DFT results

Ni5ZnAl2 (space group No. 65) was studied in DFT (r2SCAN), where its electrical resistivity at 300 K equals 12 micro-ohm cm.
NbPt3 (space group No. 123) (using the MoPt3 cell parameters) was studied in DFT (PBEsol), where its electrical resistivity at 300 K equals 9 micro-ohm cm.
Within DFT (PBEsol), Ga2NP (space group R3m) (remark: doubtful) is found to have an electrical resistivity at 300 K of 56 micro-ohm cm.
Within DFT (r2SCAN), AuRh3 (space group P-6m2) is found to have an electrical resistivity at 300 K of 25 micro-ohm cm.